According to r2SCAN meta-GGA, O bound to the Ru vacancy in RuSi (Pm-3m, #221) (2 Si and 1 Ru around O, counting Ru vacancy formation relative to pure Ru, O supplied by H2O with loss of H2) (remark: not checked against measurements) has an E_sol (no ZPE) of 3.67 eV and an E_sol (with ZPE) of 3.45 eV. At the r2SCAN+rVV10 on r2SCAN geometries level, an added Mo atom in a-Si2N2O (net charge +2, Fermi energy at midgap, cell average over ground-state sites) (remark: not checked against measurements; a learned potential made the glass; the guest binds to a flaw of the glass in some cells) shows an E_sol (ref. bulk Mo) of 4.12 eV and an insertion energy relative to an isolated Mo atom of -1.86 eV. At the r2SCAN meta-GGA level, N bound to the Ni vacancy in AlNi (Pm-3m, #221) (vacancy creation plus N insertion beside 1 Ni and 4 Al, NH3 dissociating to supply N and give off H2, removed Ni at the pure element's chemical potential) (remark: not checked against measurements) shows an E_sol (no ZPE) of 2.58 eV and an E_sol (with ZPE) of 2.15 eV. At the PBEsol on r2SCAN geometries level, the point defect Ru_i in HfN (Fm-3m, #225) (remark: not checked against measurements; it pushes an atom of N off its site) shows a dissolution energy of Ru, referenced to bulk Ru of 9.52 eV.